First-principles data

PdS6F2 (C2/m) / r2SCAN+rVV10 / volume 19.4 Å³ per atom
Cd₃Au₃Ag₂ (C2/m, No. 12) / r2SCAN+SOC / density of states within about 0.4 eV of the Fermi level 0.272 states/eV per atom
alpha′-Ga₂S₃ (Cc, No. 9), -1.2% isotropic strain within the (001) plane / r2SCAN+D4 / computed smallest direct gap 2.341 eV [observed: unstrained Ga2S3 (Cc): band gap 2.8 eV]
In₃GaPSb₃ (Amm2, No. 38) / DFT-r2SCAN / density of states within about 0.4 eV of the Fermi level 0.096 states/eV per atom
Ga4AlP5 (R3m) / DFT-PBEsol / transverse speed of sound in a polycrystal 3.683 km/s / elastic Debye temperature 447.1 K
WN₂ (Fd3̄m, No. 227), +3.6% (001) biaxial strain, out-of-plane dimension fixed / DFT (LDA) / energy relative to the unstrained cell 50.06 meV/atom / mean in-plane stress, positive in tension 8.746 GPa
In₆AlAsSb₆ (Imm2, No. 44) / PET-MAD-S 1.6 (machine-learned potential) / bulk modulus 46 GPa
GaAl₄P₂As₃ (I4̄m2, No. 119), +1.5% strain along the [110] axis, no transverse cell relaxation / DFT-PBEsol (remark: without LO-TO splitting) / highest zone-center phonon frequency 421 cm⁻¹
β-PbO₂ / WC / computed band gap 0.00 eV [observed: optical gap 1.7 eV (β)]
Au2HgSiS3Te (Cm) / DFT-HSE06 / volume 26.4 Å³ per atom
Cs₂SrMg₂S₄ (C2/m, No. 12), -1.6% isotropic strain within the (001) plane / TASK / computed smallest direct gap 4.791 eV
TiIn (P4/mmm, No. 123) / DFT-r2SCAN / elastic constant C13 75.86 GPa / elastic constant C33 160.6 GPa / elastic constant C44 87.91 GPa / Poisson's ratio (Hill average) 0.250 / longitudinal speed of sound in a polycrystal 5.201 km/s / transverse speed of sound in a polycrystal 3.003 km/s
FeSi-type RuSi, -3% isotropic strain within the (111) plane / DFT-PBEsol / lowest optical phonon at the zone centre (negative if imaginary) 167.6 cm⁻¹
BaTa₂As₂O₁₁ (R3̄m, No. 166), +2.4% (112̄0) biaxial strain, out-of-plane dimension fixed / CAM-B3LYP / computed band gap 7.45 eV
TaVPt₆ (Cmmm, No. 65) / DFT-PBEsol / net magnetic moment 0.08 μB per atom
MgMoCu₂ (P4/mmm, No. 123) / TM / density of states within about 0.2 eV of the Fermi level 0.466 states/eV per atom / mean Fermi velocity 5.365 10⁵ m/s